Computed values

hexagonal AlPd2 (space group No. 194) was studied in PBEsol, where its average DOS within approximately ±0.2 eV of the Fermi level equals 0.279 states/eV per atom, its G_VRH equals 48.70 GPa, its isotropic Young's modulus in the Voigt–Reuss–Hill (VRH) scheme equals 134.1 GPa, its elastic tensor component C11 equals 267.2 GPa, its elastic tensor component C12 equals 193.7 GPa and its elastic tensor component C13 equals 104.4 GPa.
monoclinic Ag3Al2Co2 (space group No. 12) (-1.6% biaxial strain parallel to (001)) was studied in PBEsol, where its average DOS within approximately ±0.2 eV of the Fermi level equals 0.657 states/eV per atom, its strain energy equals 2.577 meV per atom and its average in-plane stress (tensile positive) equals -1.874 GPa.
In3AlN3Sb (space group P3m1) was studied in HSE06, where its average DOS within approximately ±0.2 eV of the Fermi level equals 0.122 states/eV per atom.
Nb (space group Im-3m) (+1.8% shear strain between [110] and [001]) was studied in vdW-DF-C09, where its average DOS within approximately ±0.2 eV of the Fermi level equals 1.539 states/eV per atom and its mean Fermi velocity ⟨vF⟩ equals 5.578 10⁵ m/s.
cubic Ir3W (space group No. 221) was studied in GAM, where its average DOS within approximately ±0.2 eV of the Fermi level equals 0.725 states/eV per atom and its mean Fermi velocity ⟨vF⟩ equals 4.254 10⁵ m/s.
tetragonal CoMoPd2 (space group No. 123) was studied in PBEsol, where its average DOS within approximately ±0.2 eV of the Fermi level equals 1.299 states/eV per atom, its mean Fermi velocity ⟨vF⟩ equals 2.372 10⁵ m/s, its spin polarization near EF equals 32.05 % and its maximum atom-resolved spin moment equals 0.512 μ_B.
Within LDA, tetragonal MnZn2 (space group No. 123) (remark: not the ground state) is found to have an average DOS within approximately ±0.2 eV of the Fermi level of 0.873 states/eV per atom, a mean Fermi velocity ⟨vF⟩ of 3.300 10⁵ m/s, a spin polarization near EF of -56.64 % and a maximum atom-resolved spin moment of 2.566 μ_B.
hexagonal As2BaTa (space group No. 194) was studied in vdW-DF2, where its average DOS within approximately ±0.2 eV of the Fermi level equals 0.715 states/eV per atom.
B1 niobium carbide ([110], [001] shear strain component = +1.12%) was studied in MS2 (remark: doubtful: the differences between the cells may be largely numerical noise or rounding), where its average DOS within approximately ±0.2 eV of the Fermi level equals 0.351 states/eV per atom and its mean Fermi velocity ⟨vF⟩ equals 8.356 10⁵ m/s.
Within r2SCAN, cubic Cu3S4Sb (space group No. 215) (-1% biaxial strain parallel to (110)) is found to have an average DOS within approximately ±0.2 eV of the Fermi level of 0.125 states/eV per atom, a strain energy of -1.899 meV per atom and an average in-plane stress (tensile positive) of -0.266 GPa.
tetragonal Cu4Pt5Rh (space group No. 123) was studied in SOGGA, where its average DOS within approximately ±0.2 eV of the Fermi level equals 1.192 states/eV per atom.
rhombohedral Se3Ti2 (space group No. 166) (uniaxial [11-20] strain of +1%) was studied in HSE06, where its average DOS within approximately ±0.2 eV of the Fermi level equals 0.413 states/eV per atom.
rhombohedral niobium gallium carbide (space group No. 166) was studied in r2SCAN, where its average DOS within approximately ±0.2 eV of the Fermi level equals 0.432 states/eV per atom, its mean Fermi velocity ⟨vF⟩ equals 5.007 10⁵ m/s, its G_VRH equals 78.25 GPa, its isotropic Young's modulus in the Voigt–Reuss–Hill (VRH) scheme equals 204.5 GPa, its elastic tensor component C11 equals 317.9 GPa and its elastic tensor component C12 equals 96.25 GPa.
Within r2SCAN, trigonal AuBi4CuIn2 (space group No. 156) (-0.5% biaxial strain parallel to (0001)) is found to have an average DOS within approximately ±0.2 eV of the Fermi level of 0.458 states/eV per atom, a strain energy of 0.307 meV per atom and an average in-plane stress (tensile positive) of -0.320 GPa.
tetragonal Sb5Se2 (space group No. 139) was studied in optPBE-vdW (remark: doubtful), where its average DOS within approximately ±0.2 eV of the Fermi level equals 0.553 states/eV per atom.
orthorhombic Mn2U (space group No. 74) was studied in PBEsol, where its average DOS within approximately ±0.2 eV of the Fermi level equals 1.594 states/eV per atom.
cubic AgAuV6 (space group No. 200) was studied in PBEsol, where its average DOS within approximately ±0.2 eV of the Fermi level equals 1.715 states/eV per atom.
Within LDA, tetragonal Ge3Pb (space group No. 122) (at the lattice parameters of SnGe3) is found to have an average DOS within approximately ±0.2 eV of the Fermi level of 0.075 states/eV per atom.
Within LDA, tetragonal Mo4Ti3 (space group No. 139) (pressure: 5 GPa) is found to have an average DOS within approximately ±0.2 eV of the Fermi level of 1.064 states/eV per atom.
Within optB88-vdW, monoclinic C4HfW2Zr (space group No. 10) is found to have an average DOS within approximately ±0.2 eV of the Fermi level of 0.282 states/eV per atom.
Within r2SCAN, monoclinic AgAuCu8 (space group No. 10) (at the lattice parameters of Pt8AgAu) is found to have an average DOS within approximately ±0.2 eV of the Fermi level of 0.294 states/eV per atom.
Ti2IrRhCo2Al2 (space group P-4m2) was studied in TM, where its average DOS within approximately ±0.2 eV of the Fermi level equals 0.337 states/eV per atom, its spin polarization near EF equals 99.67 % and its maximum atom-resolved spin moment equals 1.071 μ_B.
Within r2SCAN, tetragonal AlCuMoNi (space group No. 99) (+2% biaxial (100) strain at constant perpendicular cell length) is found to have an average DOS within approximately ±0.2 eV of the Fermi level of 0.509 states/eV per atom and a mean Fermi velocity ⟨vF⟩ of 4.748 10⁵ m/s.
Within SCAN, rhombohedral bismuth selenide (space group No. 166) (remark: doubtful: the average over energy may be far from the value at the Fermi level itself, and can even change the other way) is found to have an average DOS within approximately ±0.2 eV of the Fermi level of 0.208 states/eV per atom.